Simulation summary

Task: estimate the r2SCAN+rVV10 result for C8H18Cl2N6O4Pt in #2.
Answer: distance between the nearest oxygen and hydrogen atoms 0.97 angstrom, distance between the nearest nitrogen and hydrogen atoms 1.02 angstrom, distance between the nearest carbon and hydrogen atoms 1.09 angstrom, distance between the nearest carbon and oxygen atoms 1.23 angstrom, distance between the nearest carbon and nitrogen atoms 1.31 angstrom and distance between the nearest platinum and nitrogen atoms 2.02 angstrom

Q: What does r²SCAN give for AuIr3Y4 in #123?
A: The distance between the nearest yttrium and iridium atoms is 2.97 angstrom and the distance between the nearest yttrium and gold atoms is 3.02 angstrom.

Task: estimate the r²SCAN result for CaB2S4 in #148.
Answer: distance between the nearest boron and sulfur atoms 1.79 angstrom and distance between the nearest calcium and sulfur atoms 2.90 angstrom

Q: What does r²SCAN give for AlLa4Si in #160?
A: The shortest Al–Al distance is 2.99 angstrom, the distance between the nearest lanthanum and silicon atoms is 3.02 angstrom and the distance between the nearest lanthanum and aluminum atoms is 3.35 angstrom.

Task: estimate the r²SCAN result for Ir3Rh4Mg in #12.
Answer: shortest Ir–Ir distance 2.66 angstrom, distance between the nearest rhodium and iridium atoms 2.66 angstrom, shortest Rh–Rh distance 2.67 angstrom and distance between the nearest magnesium and rhodium atoms 2.71 angstrom

Task: estimate the r²SCAN result for Al4ZnTi4 in #139.
Answer: distance between the nearest titanium and aluminum atoms 2.75 angstrom and distance between the nearest zinc and aluminum atoms 2.80 angstrom

Q: What does r²SCAN give for Sc6CrRh5 in Immm?
A: The distance between the nearest scandium and rhodium atoms is 2.77 angstrom and the distance between the nearest scandium and chromium atoms is 2.83 angstrom.

Q: What does r2SCAN+rVV10 give for C12H22N6O10 in #2?
A: The distance between the nearest hydrogen and oxygen atoms is 0.98 angstrom, the distance between the nearest hydrogen and nitrogen atoms is 1.02 angstrom, the distance between the nearest carbon and hydrogen atoms is 1.08 angstrom, the distance between the nearest carbon and nitrogen atoms is 1.33 angstrom and the distance between the nearest carbon and oxygen atoms is 1.44 angstrom.

Q: What does r2SCAN+rVV10 give for ScAlCl6 in C2?
A: The distance between the nearest aluminum and chlorine atoms is 2.33 angstrom and the distance between the nearest scandium and chlorine atoms is 2.48 angstrom.

Q: What does r²SCAN give for BaCaMgGa in F-43m?
A: The distance between the nearest barium and magnesium atoms is 3.47 angstrom, the distance between the nearest calcium and gallium atoms is 3.47 angstrom and the distance between the nearest calcium and magnesium atoms is 3.47 angstrom.

Task: estimate the r2SCAN+U result for MgNiGe2O6 in P21/c.
Answer: distance between the nearest germanium and oxygen atoms 1.71 angstrom, distance between the nearest magnesium and oxygen atoms 2.01 angstrom and distance between the nearest nickel and oxygen atoms 2.02 angstrom

Q: What does r²SCAN give for Pd2Mg4Y in #136?
A: The distance between the nearest magnesium and palladium atoms is 2.72 angstrom and the distance between the nearest yttrium and palladium atoms is 2.97 angstrom.

Q: What does r2SCAN+U give for Li3CoCO7P in #11?
A: The distance between the nearest carbon and oxygen atoms is 1.28 angstrom, the distance between the nearest phosphorus and oxygen atoms is 1.52 angstrom, the distance between the nearest lithium and oxygen atoms is 1.87 angstrom and the distance between the nearest cobalt and oxygen atoms is 2.01 angstrom.

Task: estimate the r²SCAN result for SnBiAg2Se4 in #160.
Answer: distance between the nearest silver and selenium atoms 2.72 angstrom, distance between the nearest tin and selenium atoms 2.84 angstrom and distance between the nearest bismuth and selenium atoms 2.92 angstrom

Task: estimate the r2SCAN+rVV10 result for K3MoOS4H in #31.
Answer: distance between the nearest hydrogen and sulfur atoms 1.35 angstrom, distance between the nearest molybdenum and oxygen atoms 1.73 angstrom, distance between the nearest molybdenum and sulfur atoms 2.20 angstrom and distance between the nearest potassium and oxygen atoms 2.69 angstrom

Task: estimate the r²SCAN result for NiSr2Ba6 in #225.
Answer: distance between the nearest barium and nickel atoms 3.08 angstrom and distance between the nearest barium and strontium atoms 4.50 angstrom